PBEsol ΔSCF on HSE06 geometries run on 4H-SiC/SiO2 heterostructure formed on the polar faces (model no. 2), Si atom (bonded to 4 O at 1.61 to 1.62 Å; 4.7 Å into the amorphous SiO2 from the interface at the C face (000-1) of 4H-SiC) in a stack (remark: atoms' shifts narrowly missed their lab check; one small model of the interface; the frozen core made Si's shifts 12% too large in test molecules; includes this model's interface dipole) finished: Si 2p CLS vs. mean BE inside 4H-SiC = 2.72 eV, initial-state Si 2p CLS relative to the 4H-SiC interior mean = 1.18 eV, final-state screening component of the Si 2p XPS shift from the mean line in the bulk-like region of the 4H-SiC = 1.54 eV
HSE06 ΔSCF run on SiO2 on Si(001) (model 2), Si atom (bonded to 3 O at 1.61 to 1.65 Å and 1 Si at 2.49 Å; 1.2 Å from the defect's centre; 5.6 Å into the amorphous SiO2 from the interface) at an O vacancy (charge 0; 5.2 Å into the amorphous SiO2 from the interface) in a stack (remark: atoms' shifts narrowly missed their lab check; one small model of the interface; the frozen core made Si's shifts 12% too large in test molecules; includes this model's interface dipole) finished: Si 2p BE shift (zero at the mean line inside defect-free Si) = 3.63 eV
r2SCAN ΔSCF run on silicon-I, N–Sb defect pair (N(i)–Sb(Si)), charge +2, atom: Si with 1 N at 1.75 Å, 2 Si at 2.32 Å and 1 Sb at 2.69 Å, 1.7 Å from the defect (remark: such values missed their lab check; one k-point can split like atoms by about 0.3 eV; the frozen core may make Si's shifts 10 to 20% too large) finished: Si 2p core-level shift (CLS) referenced to the ideal bulk crystal = 1.69 eV, initial-state contribution to the Si 2p core-level shift relative to the perfect crystal = 1.60 eV, ΔEB(Si 2p) due to final-state effects (vs. the pristine host) = 0.09 eV